Calculated properties

According to HSEsol, fluorite-type strontium difluoride(111) (10.0 Å slab) has an ionization potential (IP) of 9.39 eV. As measured, SrF2 (Fm-3m) has an ionisation energy of 10.96 eV (printed as work function, counted from valence band top).
According to PBE0@PBE, a (001) slab of strontium monosulfide (about 12 Å thick, with magnesium in place of the outermost strontium) has an ionization potential (IP) of 7.01 eV.
At the DFT-PBE level, gallium monoarsenide(110) (10.0 Å slab) shows an ionization potential (IP) of 4.90 eV. As measured, it has an ionisation energy of 5.5 eV (zinc blende, single crystal, (110) face, cleaved in UHV).
At the DFT (LDA) level, monoclinic GeSi$_{2}$N$_{4}$(010) in P2$_{1}$/m (7.5 Å slab) shows an ionization potential (IP) of 6.00 eV.
At the HSE06@PBE level, the (010) surface of M'-YTaO4 in P2/c (10.8 Å film) shows an ionization potential (IP) of 8.85 eV.
At the r2SCAN+D3(BJ) level, a two-dimensional (2D) nanosheet of monoclinic AlB$_{3}$N$_{2}$P$_{2}$ in Cm (2 layers thick) (remark: doubtful) shows an ionization potential (IP) of 5.49 eV.
At the DFT (LDA) level, tetragonal calcium molybdenum oxide(001) in I4$_{1}$/a (5.5 Å slab) shows an ionization potential (IP) of 7.61 eV.
According to rSCAN, a two-dimensional (2D) nanosheet of diantimony trisulfide (-0.5% in-plane biaxial strain) has an ionization potential (IP) of 5.96 eV.
According to PBE0@PBE, the (001) surface of α-PbO2-type GeO2 in Pbcn (7.3 Å film) has an ionization potential (IP) of 9.10 eV.
According to vdW-DF-cx, elemental silicon(110) (H-passivated thin film, t = 5.8 Å) has an ionization potential (IP) of 4.95 eV.
According to PBE+D3(BJ), the (010) surface of CdHg4ZnSe6 in Cm (6.4 Å film) has an ionization potential (IP) of 5.45 eV.
At the DFT-PBEsol level, a two-dimensional (2D) nanosheet of AsP shows an ionization potential (IP) of 4.54 eV.